harmonic transition-state theory on r2SCAN+rVV10//rev-vdW-DF2 run on the reaction Rh(hfac)(CO)2* → Rh(hfac)(CO)* + CO* on Rh(100), hfac: hexafluoroacetylacetonate (remark: the same calculation in rev-vdW-DF2 missed its lab check on barriers) finished: base-10 logarithm of the forward reaction rate constant in s⁻¹ at 200 °C = 10.8, base-10 logarithm of the forward reaction rate constant in s⁻¹ at 300 °C = 11.2, base-10 logarithm of the forward reaction rate constant in s⁻¹ at 400 °C = 11.5, log₁₀(k_−1/s⁻¹), reverse step, per site with θ = 1 for each reacting adsorbate, T = 300 °C = 10.0, log10 of the reaction probability per gas-surface collision at 300 °C = 0.0
harmonic transition-state theory on r2SCAN+rVV10//rev-vdW-DF2 run on reaction Ru(tmm)(CO)2* → Ru(CO)2* + tmm* on Al/Ru-terminated RuAl(110), tmm: trimethylenemethane (remark: the same calculation in rev-vdW-DF2 missed its lab check on barriers; the slab's lower magnetic state isn't used) finished: base-10 logarithm of the forward reaction rate constant in s⁻¹ at 200 °C = 6.0, base-10 logarithm of the forward reaction rate constant in s⁻¹ at 300 °C = 7.4, base-10 logarithm of the forward reaction rate constant in s⁻¹ at 400 °C = 8.4, log₁₀(k_−1/s⁻¹), reverse step, per site with θ = 1 for each reacting adsorbate, T = 300 °C = 8.8
harmonic transition-state theory on r2SCAN+rVV10//rev-vdW-DF2 run on reaction IrCp(CO)2* → Ir(cyclo[CCHCHCHCH])(CO)2* + H* on Ir(111) precovered with 3.7 NH per nm², periodic surface cell of 1.61 square nanometres (remark: the same calculation in rev-vdW-DF2 missed its lab check on clean surfaces' barriers; an adsorbate's ring lies on the surface, and has nearly left its metal; the layer has a lower arrangement that the search missed; the layer rearranges into a higher form than its reference, and a lower one may exist; the search may have missed a lower arrangement of the layer; may be too fast, as any rise to the separated fragments isn't counted) finished: base-10 logarithm of the forward reaction rate constant in s⁻¹ at 200 °C = 6.0, base-10 logarithm of the forward reaction rate constant in s⁻¹ at 300 °C = 7.3, base-10 logarithm of the forward reaction rate constant in s⁻¹ at 400 °C = 8.2
harmonic transition-state theory on optB88-vdW//rev-vdW-DF2 run on the reaction Ru(Me-amd)2(CO)2* → Ru(Me-amd)(CO)2* + Me-amd* on Ru(0001) precovered with 5.7 NH per nm², 1.59 nm² cell, Me-amd: N,N'-dimethylacetamidinate (remark: the same calculation in rev-vdW-DF2 missed its lab check on clean surfaces' barriers; may be too fast, as any rise to the separated fragments isn't counted) finished: base-10 logarithm of the forward reaction rate constant in s⁻¹ at 200 °C = 6.5, base-10 logarithm of the forward reaction rate constant in s⁻¹ at 300 °C = 7.7, base-10 logarithm of the forward reaction rate constant in s⁻¹ at 400 °C = 8.5, decadic logarithm of the reactive sticking coefficient at 300 °C in the absence of blocking by the layer = 0.0
harmonic transition-state theory on RPBE//rev-vdW-DF2 run on elementary step SiH₄* → SiH₃* + H* on Mo(110) precovered with 2.3 cyclopentadienyl groups per nm², periodic surface cell of 1.75 square nanometres (remark: an adsorbed state may be short-lived; it may split as it lands) finished: base-10 logarithm of the forward reaction rate constant in s⁻¹ at 200 °C = 12.8, base-10 logarithm of the forward reaction rate constant in s⁻¹ at 300 °C = 12.8, base-10 logarithm of the forward reaction rate constant in s⁻¹ at 400 °C = 12.8